| Compound | Symmetry | Functional | Result | experiment |
|---|---|---|---|---|
| AgNb2O6 | P21/c | r2SCAN and HSE06 | electronic part of the relative permittivity (ε_el) 6.59; ionic dielectric constant 30.2; index of refraction (n) 2.57; birefringence 0.334; reflectivity below the band gap 0.193; electronic contribution to the polarizability 17.4 Å³ per formula unit | - |
| CrAsTe | P213, #198 | HSE | electronic part of the relative permittivity (ε_el) 15.7; index of refraction (n) 3.97; birefringence 0.000; reflectivity below the band gap 0.357; electronic contribution to the polarizability 12.9 Å³ per formula unit | - |
| CaLu2O4 | Fd-3m, #227 | r²SCAN | electronic part of the relative permittivity (ε_el) 3.58; ionic dielectric constant 9.34; index of refraction (n) 1.89; birefringence 0.000; reflectivity below the band gap 0.095; electronic contribution to the polarizability 11.6 Å³ per formula unit | - |
| Cu3PS4 | I-42m, #121 | r²SCAN | electronic part of the relative permittivity (ε_el) 9.10; ionic dielectric constant 1.61; index of refraction (n) 3.02; birefringence 0.042; reflectivity below the band gap 0.252; electronic contribution to the polarizability 23.9 Å³ per formula unit | - |
| KY3F10 | Fm-3m | r²SCAN | electronic part of the relative permittivity (ε_el) 2.34; ionic dielectric constant 7.07; index of refraction (n) 1.53; birefringence 0.000; reflectivity below the band gap 0.044; electronic contribution to the polarizability 14.1 Å³ per formula unit | refractive index 1.4856 (cubic, at 600 nm, 300 K) |
| Ba5Er2Al2ZrO13 | P63/mmc, #194 | HSE | electronic part of the relative permittivity (ε_el) 3.43; index of refraction (n) 1.85; birefringence 0.005; reflectivity below the band gap 0.089; electronic contribution to the polarizability 40.8 Å³ per formula unit | - |
| U2O(PO4)2 | Cmce | r2SCAN+U and HSE06 | electronic part of the relative permittivity (ε_el) 3.04; ionic dielectric constant 6.29; index of refraction (n) 1.74; birefringence 0.099; reflectivity below the band gap 0.073; electronic contribution to the polarizability 19.8 Å³ per formula unit | - |
| kyawthuite (BiSbO4) | C2/c | HSE | electronic part of the relative permittivity (ε_el) 4.71; index of refraction (n) 2.17; birefringence 0.106; reflectivity below the band gap 0.136; electronic contribution to the polarizability 10.4 Å³ per formula unit | - |
| alpha-Ni2P2O7 | - | HSE | electronic part of the relative permittivity (ε_el) 3.04; index of refraction (n) 1.74; birefringence 0.036; reflectivity below the band gap 0.074; electronic contribution to the polarizability 11.4 Å³ per formula unit | - |
| LiSrN | P42/mmc, #131 | HSE | electronic part of the relative permittivity (ε_el) 5.33; index of refraction (n) 2.31; birefringence 0.201; reflectivity below the band gap 0.156; electronic contribution to the polarizability 7.61 Å³ per formula unit | - |
| Lu3TaO7 | P-1, #2 | HSE | electronic part of the relative permittivity (ε_el) 4.05; index of refraction (n) 2.01; birefringence 0.061; reflectivity below the band gap 0.113; electronic contribution to the polarizability 16.8 Å³ per formula unit | - |
| NdAsO4 | I41/a, #88 | r²SCAN | electronic part of the relative permittivity (ε_el) 3.70; ionic dielectric constant 8.55; index of refraction (n) 1.92; birefringence 0.027; reflectivity below the band gap 0.100; electronic contribution to the polarizability 8.63 Å³ per formula unit | - |